Computed values

Formula; Symmetry; Method; Mean separation ⟨d⟩ between gallium and its 4 closest neighbors [angstrom]
InGa5N6; Pm; DFT (PBE); 1.985